Simulation summary

tetragonal AlZn$_2$CuS$_4$ (space group I$\bar{4}$), temperature: 300 by r2SCAN → c-axis κ$_{lat}$ at 300 K from first-principles Boltzmann transport (r²SCAN) 12.27 W/m·K
Mg2ZnO3 (space group Immm), temperature: 300, grain: 20 by r2SCAN → c-axis κ$_{lat}$ at 300 K from first-principles Boltzmann transport (r²SCAN) 15.74 W/m·K
rhombohedral ZnCuTmS$_3$ (space group R3m), temperature: 300 by r2SCAN+rVV10 → c-axis κ$_{lat}$ at 300 K from first-principles Boltzmann transport (r²SCAN) 6.26 W/m·K
ScOF (space group Pca21), temperature: 300 by r2SCAN → c-axis κ$_{lat}$ at 300 K from first-principles Boltzmann transport (r²SCAN) 5.36 W/m·K
Li2CuTaSe4 (space group P-42m), temperature: 300 by r2SCAN → c-axis κ$_{lat}$ at 300 K from first-principles Boltzmann transport (r²SCAN) 7.25 W/m·K
hexagonal GaBa$_3$N$_3$ (space group P6$_3$/m), temperature: 300 by r2SCAN → c-axis κ$_{lat}$ at 300 K from first-principles Boltzmann transport (r²SCAN) 3.25 W/m·K
zircon (ZrSiO$_4$), temperature: 300 by r2SCAN → c-axis κ$_{lat}$ at 300 K from first-principles Boltzmann transport (r²SCAN) 24.15 W/m·K [lab value: thermal conductivity = 4.05 W/(m K) (zircon, single crystal, along c, 311 K, natural mineral, high vacuum apparatus)]
trigonal Zn$_2$MgN$_2$ (space group P$\bar{3}$m1) by r2SCAN → c-axis κ$_{lat}$ at 300 K from first-principles Boltzmann transport (r²SCAN) 3.77 W/m·K
rhombohedral Ir$_4$LaGe$_3$P$_9$ (space group R3), temperature: 300 by r2SCAN → c-axis κ$_{lat}$ at 300 K from first-principles Boltzmann transport (r²SCAN) 18.55 W/m·K
orthorhombic Sc$_2$GeS$_5$ (space group Imm2), temperature: 300 by r2SCAN → c-axis κ$_{lat}$ at 300 K from first-principles Boltzmann transport (r²SCAN) 4.96 W/m·K
RbAlSi7P2 (space group P21/m), temperature: 300 by r2SCAN → c-axis κ$_{lat}$ at 300 K from first-principles Boltzmann transport (r²SCAN) 2.98 W/m·K
SrHfTaVCo2RuSb4 (space group R3m), temperature: 300 by r2SCAN → c-axis κ$_{lat}$ at 300 K from first-principles Boltzmann transport (r²SCAN) 3.54 W/m·K
CsRb2VTe4 (space group Pnma), temperature: 300 by r2SCAN+rVV10 → c-axis κ$_{lat}$ at 300 K from first-principles Boltzmann transport (r²SCAN) 0.27 W/m·K
chalcopyrite CdSiSb$_2$, temperature: 300 by r2SCAN → c-axis κ$_{lat}$ at 300 K from first-principles Boltzmann transport (r²SCAN) 5.75 W/m·K
monoclinic Nb$_3$FrO$_8$ (space group P2$_1$/m), temperature: 300 by r2SCAN → c-axis κ$_{lat}$ at 300 K from first-principles Boltzmann transport (r²SCAN) 1.75 W/m·K
orthorhombic WTaCuSe$_4$ (space group Pmn2$_1$), temperature: 300 by r2SCAN → c-axis κ$_{lat}$ at 300 K from first-principles Boltzmann transport (r²SCAN) 3.72 W/m·K
trigonal HfPt$_2$O$_6$ (space group P$\bar{3}$1m), temperature: 300 by r2SCAN → c-axis κ$_{lat}$ at 300 K from first-principles Boltzmann transport (r²SCAN) 23.16 W/m·K
orthorhombic ZnCsP (space group Cmce), temperature: 300 by r2SCAN+rVV10 → c-axis κ$_{lat}$ at 300 K from first-principles Boltzmann transport (r²SCAN) 1.77 W/m·K
monoclinic Sc$_2$OSe$_2$ (space group C2/m), temperature: 300 by r2SCAN+rVV10 → c-axis κ$_{lat}$ at 300 K from first-principles Boltzmann transport (r²SCAN) 3.23 W/m·K
tetragonal CdCu$_2$O$_4$ (space group I4$_1$/a), temperature: 300 by r2SCAN → c-axis κ$_{lat}$ at 300 K from first-principles Boltzmann transport (r²SCAN) 10.58 W/m·K
ZrGeO4 (space group I41/a), temperature: 300 by r2SCAN → c-axis κ$_{lat}$ at 300 K from first-principles Boltzmann transport (r²SCAN) 9.53 W/m·K, lattice heat conductivity over linear thermal expansivity (λ$_{lat}$/α) at 300 K with the r2SCAN functional 2.74 MW/m
PbRh2O4 (space group P21/m), temperature: 300 by r2SCAN → c-axis κ$_{lat}$ at 300 K from first-principles Boltzmann transport (r²SCAN) 3.88 W/m·K
tetragonal aluminum nitride (AlN) (space group P4$_2$/mnm), temperature: 300 by r2SCAN → c-axis κ$_{lat}$ at 300 K from first-principles Boltzmann transport (r²SCAN) 320.48 W/m·K [lab value: AlN (P63mc): thermal conductivity = 260 W/(m K) (substrate ceramic)]
rhombohedral WBi$_6$O$_{12}$ (space group R$\bar{3}$), temperature: 300 by r2SCAN+rVV10 → c-axis κ$_{lat}$ at 300 K from first-principles Boltzmann transport (r²SCAN) 2.49 W/m·K